DFT results

Formula	Case	Method	Remark	Result
a-InGaZnO4 at a low density of 5.53 g/cm³	Zn atom (bonded to 4 O; 2.50 Å from the defect) at interstitial H (charge +1; as a hydroxyl; nearest metals Ga at 2.3 Å, Ga at 2.3 Å, Zn at 2.5 Å, In at 2.9 Å and In at 3.0 Å)	r2SCAN meta-GGA	such values missed their lab check; a learned potential made the glass; includes a lasting rearrangement of the glass	quadrupole coupling C_Q of ⁶⁷Zn 14.9 MHz; field-gradient asymmetry η 0.26
amorphous phase of In-Ga-Zn-O with 3:1:2 cation stoichiometry	Zn atom (bonded to 4 O; 3.60 Å from the defect) at an O vacancy (charge 0; the missing O was bonded to 1 In, 1 Ga and 2 Zn; nearest metals Ga at 1.7 Å, Zn at 1.8 Å, Zn at 1.9 Å, In at 2.6 Å and Ga at 3.3 Å)	r2SCAN meta-GGA	such values missed their lab check; a learned potential made the glass	quadrupole coupling C_Q of ⁶⁷Zn -18.5 MHz; field-gradient asymmetry η 0.51
amorphous phase of In-Ga-Zn-O with 1:3:6 cation stoichiometry	Zn atom (bonded to 4 O; 3.84 Å from the defect) (the lower in coupling of 2 such) at an O vacancy holding one H (charge -1; as H on metal; the missing O was bonded to 2 Ga and 1 Zn; nearest metals Ga at 1.8 Å, Zn at 2.0 Å, Ga at 2.4 Å, Zn at 2.5 Å and Zn at 3.1 Å)	LAK on r2SCAN geometries	such values missed their lab check; a learned potential made the glass; it may ionize in a larger cell; metals trap two of the electrons, and in HSE06 such forms are almost never as stable as charge +1	quadrupole coupling C_Q of ⁶⁷Zn -17.7 MHz
amorphous In-Zn-O with In:Zn = 1:3	Zn atom (bonded to 4 O; 3.98 Å from the defect) at an O vacancy (charge 0; the missing O was bonded to 1 In and 3 Zn; nearest metals In at 1.7 Å, Zn at 1.8 Å, Zn at 1.9 Å, Zn at 2.3 Å and Zn at 3.4 Å)	HSE06 on r2SCAN geometries	such values missed their lab check; a learned potential made the glass	quadrupole coupling C_Q of ⁶⁷Zn 12.5 MHz
amorphous phase of In-Ga-Zn-O with 1:1:4 cation stoichiometry	Zn atom (bonded to 4 O; 3.01 Å from the defect) at an O vacancy holding one H (charge +1; as H on metal; the missing O was bonded to 1 In and 2 Zn; nearest metals Zn at 1.8 Å, In at 2.0 Å, Zn at 3.0 Å, Zn at 3.1 Å and Ga at 3.1 Å)	r2SCAN meta-GGA	such values missed their lab check; a learned potential made the glass	quadrupole coupling C_Q of ⁶⁷Zn 25.2 MHz; field-gradient asymmetry η 0.14
amorphous phase of In-Ga-Zn-O with 2:1:2 cation stoichiometry	Zn atom (bonded to 5 O; 2.37 Å from the defect) at interstitial H (charge +1; as a hydroxyl; nearest metals Ga at 2.3 Å, Zn at 2.4 Å, Ga at 2.5 Å, Ga at 2.9 Å and In at 3.3 Å)	r2SCAN meta-GGA	such values missed their lab check; a learned potential made the glass; includes a lasting rearrangement of the glass	quadrupole coupling C_Q of ⁶⁷Zn -10.9 MHz; field-gradient asymmetry η 0.41
amorphous Ga-Zn-O with Ga:Zn = 1:2	Zn atom (bonded to 4 O; 1.61 Å from the defect) at an O vacancy (charge +2; the missing O was bonded to 2 Ga and 2 Zn; nearest metals Zn at 1.6 Å, Zn at 2.1 Å, Ga at 2.4 Å, Ga at 2.9 Å and Zn at 3.1 Å)	LAK on r2SCAN geometries	such values missed their lab check; a learned potential made the glass; includes a lasting rearrangement of the glass	quadrupole coupling C_Q of ⁶⁷Zn -14.6 MHz
amorphous phase of In-Ga-Zn-O with 1:1:2 cation stoichiometry	Zn atom (bonded to 4 O; 3.40 Å from the defect) at interstitial H (charge +1; as a hydroxyl; nearest metals Zn at 2.5 Å, Zn at 2.6 Å, In at 2.8 Å, Zn at 2.8 Å and Zn at 2.9 Å)	HSE06 on r2SCAN geometries	such values missed their lab check; a learned potential made the glass	quadrupole coupling C_Q of ⁶⁷Zn -17.4 MHz
amorphous phase of In-Ga-Zn-O with 1:3:2 cation stoichiometry	Zn atom (with a share of the trapped electrons; neighbours O at 1.98, 2.02 and 2.10 Å; nearest metal Ga at 2.47 Å; 1.61 Å from the defect) at an O vacancy holding one H (charge -1; as H on metal; the missing O was bonded to 1 Ga and 3 Zn; nearest metals Ga at 1.6 Å, Zn at 1.6 Å, Ga at 2.0 Å, Ga at 3.2 Å and Ga at 3.3 Å)	HSE06 on r2SCAN geometries	such values missed their lab check; a learned potential made the glass; it may ionize in a larger cell; metals trap two of the electrons, and in HSE06 such forms are almost never as stable as charge +1	quadrupole coupling C_Q of ⁶⁷Zn 26.2 MHz; field-gradient asymmetry η 0.22
amorphous In-Ga-Zn oxide (In:Ga:Zn = 3:1:1)	Zn atom (neighbours O at 1.99, 1.99 and 2.00 Å; H at 1.78 Å; nearest metal In at 3.10 Å; 1.78 Å from the defect) at an O vacancy holding one H (charge +1; as H on metal; the missing O was bonded to 1 In and 3 Zn; nearest metals In at 2.0 Å, Zn at 2.1 Å, Zn at 2.2 Å, Zn at 2.7 Å and Zn at 3.2 Å)	r2SCAN meta-GGA	such values missed their lab check; a learned potential made the glass	quadrupole coupling C_Q of ⁶⁷Zn 21.5 MHz; field-gradient asymmetry η 0.57
amorphous In-Zn oxide (In:Zn = 1:1)	Zn atom (bonded to 4 O; 3.17 Å from the defect) at interstitial H (charge +1; as a hydroxyl; nearest metals Zn at 2.5 Å, Zn at 2.5 Å, In at 2.8 Å, In at 2.9 Å and In at 3.1 Å)	LAK on r2SCAN geometries	such values missed their lab check; a learned potential made the glass	quadrupole coupling C_Q of ⁶⁷Zn 21.8 MHz